First-principles data

When SrCa3S4 [Cmmm] is calculated with WC, the calculated direct band gap is 2.273 eV.
When intermetallic Fe3Co4Pt3 [P3m1, #156] is calculated with MACE-MPA-0 (machine-learned potential), the K_0 is 189 GPa.
We ran revPBE0 on C5H5N3O [P-1, #2] (under 2 GPa pressure) and found that its calculated VBM–CBM gap is 4.3 eV.
When C5N4 [R3c] is calculated with r2SCAN+D3(BJ), the atomic volume is 14 Å³/atom.
When Pt2Al [Pmma] (-3% biaxial strain in the (100) plane) is calculated with MACE-MPA-0 (machine-learned potential), the energy difference ΔE with respect to the unstrained lattice is 29.43 meV atom⁻¹ and the mean in-plane stress (negative in compression) is -10.53 GPa.
We ran PBEsol on Cu3Sn2Sb (copper tin antimonide) [P4/mmm, #123] (remark: doubtful) and found that its refractive index at a wavelength of 589 nm is 1.868.
When Cl2ILi [P6_3/mmc, #194] (under 1 GPa pressure) is calculated with r²SCAN, the electron effective mass m* is 0.53 m₀.
When Mg2Ag3PdAl4 [P1] is calculated with PBEsol, the atomic volume is 17 Å³/atom.
When CaCdCu4O6 (calcium cadmium copper oxide) [P2_1/m, #11] is calculated with PBEsol, the Poisson's ratio (Hill) is 0.323, the polycrystalline P-wave velocity is 4.547 km s⁻¹, the aggregate shear-wave velocity V_S is 2.323 km s⁻¹ and the θ_D^el is 339.2 K.
When C14 Co2Ta ((0001)-plane biaxial strain: -0.5%) is calculated with PET-OMat-S (machine-learned potential), the energy difference ΔE with respect to the unstrained lattice is 0.837 meV atom⁻¹ and the mean in-plane stress (negative in compression) is -2.146 GPa.
We ran EAM (force field) on Ag2Cu3 [I4/mmm] and found that its K_0 is 117 GPa.
When MgTaPt6 [P4/mmm] is calculated with r²SCAN, the C33 is 343.3 GPa, the C44 is 129.4 GPa, the Poisson's ratio (Hill) is 0.305, the polycrystalline P-wave velocity is 4.533 km s⁻¹, the aggregate shear-wave velocity V_S is 2.400 km s⁻¹ and the θ_D^el is 321.2 K.